DFT results

SiO2(0001) (α-quartz, 9.7 geminal silanols/nm²), C atom (in a molecule with no bond to the surface; bonded to H, O and 2 C) of intact adsorbed iPrOH, areal coverage of 0.70 per square nanometer by r2SCAN ΔSCF on r2SCAN+rVV10 geometries (remark: its lab check passed, but had no case like this) => C 1s binding energy (referenced to the vacuum level of the adsorbate-free surface, calibrated to one measured line) 292.05 eV
clean monoclinic HfO2(001) slab, surface Hf atom (bonded to 4 O and 2 H; 0.9 Å below the adsorbate-free surface's top heavy atom) beside reacted SiH3(NiPr2) (split into C6H16NSi (on Hf and O) and H (on Hf)), areal coverage of 0.95 per square nanometer by r2SCAN+rVV10 (remark: the surface is metastable, as it has a lower form; other products may be lower) => length of the shortest hafnium–oxygen bond 1.91 Å, largest bonded Hf–O distance 2.11 Å, length of the shortest hafnium–hydrogen bond 1.98 Å, largest bonded Hf–H distance 2.21 Å